DFT results

Compound & System & Functional & Remark & Initial-state contribution to the O 1s binding energy shift from the average over O atoms in the defect-free film [eV] & O 1s binding energy shift in the initial-state approximation, relative to the same atom without the defect [eV] \\
\hline
InGaZnO4 in the amorphous phase & O atom (bonded to 2 In and 1 Ga; 3.22 Å from the defect) at interstitial H (charge +1; as a hydroxyl; nearest metals Zn at 2.2 Å, In at 2.5 Å, In at 2.6 Å, Ga at 2.6 Å and In at 2.7 Å) & DFT-r2SCAN & not checked against measurements; a learned potential made the glass; without the cell's charged background, about 0.2 eV higher per unit of positive charge; with the core hole its sign may differ & -0.19 & 0.40 \\